Simulation summary

Q: What does PBEsol + defect scattering theory give for cubic Mo3Si (trimolybdenum silicide) (Pm-3n, no. 223) (remark: not checked against measurements)?
A: The off-stoichiometry residual resistivity coefficient per at.% Mo excess, for Mo atoms occupying Si sites at low defect concentration is 24.8 μΩ-cm and the off-stoichiometry residual resistivity coefficient per at.% Si excess, for Si atoms occupying Mo sites at low defect concentration is 14.5 μΩ-cm.